We ran HSE06 ΔSCF on r2SCAN+rVV10 geometries on a surface Hf atom (bonded to 6 O, and to C of the adsorbate; 1.1 Å below the adsorbate-free surface's top heavy atom) beside intact adsorbed CO on hydroxylated m-HfO2(001) slab with 7.6 bridge-bonded OH per nm² of surface (adsorption density 0.95 nm⁻²) (remark: its lab check passed, but had no case like this; its calibration, in a metal, may not carry over; less sure for a transition metal in a compound) and found that its Hf 4f7/2 binding energy (referenced to the vacuum level of the adsorbate-free surface, calibrated to one measured line) is 21.43 eV.